Compound; System; Method; Remark; Distance from the Mo atom to its nearest neighbour, N (charge +6) [Å]
indium nitride; molybdenum in an interstitial position; DD-RSH-CAM; "the guest may have taken a host atom's site; this charge state isn't settled"; 1.83